Calculated properties

## corundum-type Ti2O3 (R-3c)
DFT (PBEsol) results
remark: doubtful
DOS near E_F (about ±0.2 eV): 0.406 states/eV per atom

## CdZnO2 (cadmium zinc oxide), thin film exposing the (11-20) face, slab thickness of about 8 Å, surface indexed in the ordered cell
DFT (PBEsol) results
electron affinity (EA): 5.04 eV

## PtPdSi2 (P21/m), Ge substituting for Si (site 1 of 2), under -3% of biaxial strain in the (010) plane (on the ordered crystal's own axes), 1 in 16
PET-OMAD-S (machine-learned potential) results
substitution energy E_sub: 0.39 eV

## germanium-I, (001)-oriented surface, 5.7 Å thick hydrogen-passivated film
PBE+D3(BJ) results
ionisation energy: 5.11 eV

## Li2SrGeS4 (#121), Ga substituting for Ge (Ga(Ge)), +0.8% biaxial strain in the (001) plane, 1/4 doping
DFT-LDA results
substitution energy E_sub: 0.79 eV

## Cd2HgZn2S5 (cadmium mercury zinc sulfide) (#160), (11-20)-oriented surface, film thickness 6.0 Å
DFT (PBEsol) results
γ_surf: 0.39 J/m²

## ZrTiTe4 (P2/m)
rev-vdW-DF2 results
remark: doubtful: the k-mesh, or the interpolation on it, may be too coarse
DOS near E_F (about ±0.2 eV): 0.353 states/eV per atom

## TaMoSe3Te (#156), neutral Te antisite on the Se site (Te(Se)) (site 3 of 3), 24-atom supercell
rev-vdW-DF2 results
mean radial displacement of the defect's first coordination shell (positive outward): 0.046 angstrom
largest host-atom relaxation distance: 0.090 angstrom

## Pb2SSe, freestanding sheet
HSE06 hybrid DFT results
remark: doubtful
electron affinity (EA): 2.69 eV

## WTi3C4 (tungsten titanium carbide) (#166), (11-20)-oriented surface, film thickness 6.1 Å
MACE-MPA-0 (machine-learned potential) results
γ_surf: 3.12 J/m²

## hafnium silicate (#113), (100)-oriented surface, film thickness 4.5 Å
r2SCAN meta-GGA results
calculated min. direct gap: 5.844 eV

## BaCdPbO4 (barium cadmium lead oxide) (#107)
HSE06@PBE results
calculated E_g: 1.22 eV